- SrPb$_2$O$_3$ (Pnma): r²SCAN bulk modulus B 25 GPa
- HfTiN (P3m1): r²SCAN E$_f$ -1.35 eV/atom
- Ti3Nb2Ga3 (P63/mcm), (21-31) surface: r²SCAN surface energy per unit area 2.21 J/m^2
- In$_7$BSe$_{20}$ (001) surface (Cm): r2SCAN+rVV10 surface energy per unit area 0.25 J/m^2
- Sr3SiO5 (I4/mcm), (111) surface: r²SCAN surface energy per unit area 1.12 J/m^2
- HfTeSe (0001) surface (P3m1): BEEF-vdW, on RPBE's structures E$_{ads}$(H) from BEEF-vdW 1.14 eV
- YGeO (P4/nmm): r²SCAN net magnetic moment μ 0.00 μ_B/atom
- Ca$_2$Zn$_7$ (R$\bar{3}$m): r²SCAN bulk modulus B 66 GPa
- SbSi15F64 (P-43m): rev-vdW-DF2 (remark: the magnetic order is undecided) maximum on-site magnetic moment 0.14 μB, spontaneous magnetization 0.01 T
- PdTl (10$\bar{1}$0) surface (P6$_3$/mmc): r²SCAN electron work function 3.84 eV
- Mn5Si3-type Nb$_5$Si$_3$: r²SCAN lowest E$_f$ (antisite pair) 3.53 eV
- LiSc$_4$O$_5$ (310) surface (I4/m): r²SCAN surface energy per unit area 1.14 J/m^2